1. ordered Cd0.2Zn0.8S (R3m), +0.75% strain applied along the [0001] axis: DFT-PBEsol avg. transverse strain εT -0.205 %
2. Zn2MgTe3 (P3m1): rSCAN hole eff. mass (directional harmonic avg.) 0.284 m_e
3. ordered Ta0.75Nb0.25W0.25Mo0.75 (Cmm2): DFT-PBE E_f -0.08 eV per atom
4. zinc-blende CdTe, +2.4% strain applied along the [001] axis: PBE+D3(BJ) lowest optical-branch frequency at the BZ center (negative for an imaginary mode) 138.7 cm⁻¹